Compound  Space group  Functional  Result
NaCaLuH₆  P-6, no. 174  PET-OMat-S (machine-learned potential)  shear modulus (Hill average) 38.82 GPa; Young's modulus (Hill average) 93.02 GPa; elastic constant C11 94.07 GPa; elastic constant C12 26.83 GPa; elastic constant C13 23.03 GPa; elastic constant C33 131.9 GPa
Pt₂RhCu₃  P4/mmm, no. 123  MACE-MPA-0 (machine-learned potential)  shear modulus (Hill average) 61.22 GPa; Young's modulus (Hill average) 163.9 GPa; elastic constant C11 283.4 GPa; elastic constant C12 87.19 GPa; elastic constant C13 148.6 GPa; elastic constant C33 192.5 GPa
Ru₂Ga₃  I4/mmm, no. 139  PBEsol  shear modulus (Hill average) 72.94 GPa; Young's modulus (Hill average) 194.2 GPa; elastic constant C11 312.4 GPa; elastic constant C12 146.4 GPa; elastic constant C13 131.6 GPa; elastic constant C33 285.3 GPa
SrCaCdAsP  Cmc2₁, no. 36  SevenNet-0+D3(BJ) (machine-learned potential)  shear modulus (Hill average) 21.65 GPa; Young's modulus (Hill average) 56.48 GPa; highest zone-centre vibration of the computed cell 256.0 cm⁻¹; Poisson's ratio (Hill average) 0.305; longitudinal speed of sound in a polycrystal 4.095 km/s; transverse speed of sound in a polycrystal 2.170 km/s